First-principles data

When a C atom (in C10H10O3Sc; bonded to H, 2 C and Sc; C-C 1.47 to 1.52 Å, C-Sc 2.31 Å) of the adsorbed product of the step O-Sc(C5H5)2* + O3 → O-Sc(C5H5)(C5H5O3)* (earlier: ScCp3 binds at O-H and loses Cp as CpH) on hydroxylated α-cristobalite SiO2(101) (single silanols, 4.9 OH/nm²) (adsorbate coverage of 0.61 per nm²) is calculated with r2SCAN ΔSCF on r2SCAN+rVV10 geometries (remark: not checked against measurements; the product may have lower forms), the core-level C 1s binding-energy shift (relative to C bonded to H, 2 C and Sc in gaseous ScCp3) is -0.63 eV, the initial-state part of the C 1s shift (relative to C bonded to H, 2 C and Sc in gaseous ScCp3) is -0.08 eV and the final-state (screening) part of the C 1s shift (relative to C bonded to H, 2 C and Sc in gaseous ScCp3) is -0.55 eV.